Calculations on In3K4Pt5 in Amm2, No. 38 with DFT (r2SCAN) yield a net moment of 0.00 μB per atom.